First-principles data

amorphous SiO<sub>2</sub> surface model (OH coverage = 4.1 nm⁻²), band of the O-H stretch of OH bonded to Si (2 modes per cell) at the reacting site after the step O-H* + O-HfBr3* → (O)2HfBr2* + HBr (earlier: HfBr4 binds at O-H and loses Br as HBr), cell area 1.5 nm² / rev-vdW-DF2 (remark: such values missed their lab check in r2SCAN+rVV10; one small patch, and a learned potential made the glass; the product may have lower forms) / mean harmonic wavenumber weighted by IR intensity 3688 1/cm